HSE06 on r2SCAN+rVV10 geometries run on substrate-free ZrO2 film with a thickness of 3 cation layers, cut parallel to the (111) plane of the polar Pca21 crystal, polar along c, added OH⁻/H⁺ ion pairs at 1 per 46 Å² cell, anion on the positive face and cation on the negative (remark: this method missed its lab check; sensitive to the arrangement of H; the k-mesh can miss a band edge) finished: ionisation energy (from the bulk band edge, polarization's positive face) = 7.63 eV, ionisation energy (from the bulk band edge, polarization's negative face) = 7.26 eV
HSE06 on r2SCAN+rVV10 geometries run on substrate-free Hf0.5Zr0.5O2 film with a thickness of 3 cation layers, cut parallel to the (001) plane of the polar Pca21 crystal, polar axis: c, ordering: alternate Hf and Zr planes, cell area: 26 Å², adsorbed per face: 2 H2O/cell, positive-to-negative face transfer: 1 H⁺/cell (remark: not checked against measurements; sensitive to the arrangement of H; the k-mesh can miss a band edge) finished: ionisation energy (polarization's positive face) = 6.83 eV, ionisation energy (polarization's negative face) = 6.32 eV, electron affinity (polarization's positive face) = 1.18 eV, electron affinity (polarization's negative face) = 0.67 eV, calculated band gap (counting any surface states) = 5.7 eV
r2SCAN+rVV10 run on free-standing HfO2 slab (parent phase: monoclinic P21/c, orientation: (-101), cation layers: 8), 1×2 surface cell, no adsorbates (remark: not checked against measurements; the k-mesh can miss a band edge) finished: ionisation energy (mean of both faces) = 6.90 eV, electron affinity (mean of both faces) = 2.35 eV, calculated band gap (counting any surface states) = 4.5 eV
one-shot HSE06 on r2SCAN+rVV10 orbitals and geometries run on unsupported (001) thin film of I41/amd anatase TiO2 with a thickness of 3 metal-atom layers, uncovered surfaces (remark: not checked against measurements; the k-mesh can miss a band edge) finished: ionisation energy (mean of both faces) = 7.53 eV
r2SCAN+rVV10 run on free-standing fluorite (Fm-3m) CeO2(111) slab with 5 cation layers, surface loading of 1 NH3 for every 51 Å² of each face (remark: the same calculation in HSE06 missed its lab check; sensitive to the arrangement of H; the k-mesh can miss a band edge) finished: ionisation energy (from the bulk band edge, mean of both faces) = 5.44 eV
r2SCAN+rVV10 run on free-standing ZrO2 slab (parent phase: monoclinic P21/c, orientation: (-111), cation layers: 6), Y-doped at the slab center, 2 Y on Zr sites and 1 oxygen vacancy per 44 Å², unpassivated (remark: not checked against measurements; the k-mesh can miss a band edge) finished: ionisation energy (face with the higher vacuum level) = 6.86 eV, ionisation energy (face with the lower vacuum level) = 6.45 eV, electron affinity (face with the higher vacuum level) = 3.33 eV, electron affinity (face with the lower vacuum level) = 2.92 eV, calculated band gap (counting any surface states) = 3.5 eV